DFT results

tetragonal Sc2IrAl8 [#123] by r2SCAN meta-GGA -> compression modulus 105 GPa
ScNi3P2 [C2/m] by r2SCAN meta-GGA -> compression modulus 182 GPa